compound; symmetry; system; method; result; experiment
InSc2N3; No. 38; -; PBEsol; V/N 13.7 Å³ per atom; -
GeSi3C3Sn; No. 156; neutral Si-on-C antisite defect (SiC) (site 3 of 3), 32-atom cell; optB86b-vdW; near-Fermi-level density of states (DOS, window half-width ≈ 0.4 eV) 0.144 states/eV per atom; -
A15 trivanadium silicide; No. 223; neutral vanadium vacancy (Vac(V)), 32-atom cell, Si-rich; PET-OMat-S (machine-learned potential); formation energy 1.77 eV; -
boron nitride; -; nanosheet; SevenNet-l3i5 (machine-learned potential); average two-dimensional elastic modulus E2D 241.4 N/m; -
YAlN2; No. 156; (11-20) facet, 5.2 Å film; PBE0@PBE; calculated smallest direct gap 3.116 eV; -
C40 tantalum disilicide; -; -; PET-MAD-S 1.6 (machine-learned potential); ΔHf -0.46 eV per atom; formation enthalpy -119.3 kJ/mol (298 K)
CuAl3; No. 123; (110) facet, 9.8 Å film; PBEsol; work function Φ 4.51 eV; -
Sc2GaAl3N6; No. 12; -; PBE; static k value 36.5; -
HfTiRuN3; No. 156; neutral Ru vacancy (VRu), 24-atom cell, from the pure elements; PET-OMAD-S (machine-learned potential); formation energy -1.69 eV; -
Al3InN4; No. 221; neutral Al vacancy (VAl), 32-atom cell; r2SCAN+rVV10; "calculated largest energy gap near the Fermi level 2.951 eV; calculated HOMO-LUMO energy gap ΔEHL 0.000 eV"; -
ZrTiN2; P2/m; -; PBEsol; "a-axis length 5.377 Å; lattice parameter b 3.108 Å; unit-cell parameter c 10.29 Å"; -
Ba2OS; No. 166; (11-20) facet, 4.1 Å film; PBE+D3(BJ); VBM depth below vacuum 3.19 eV; -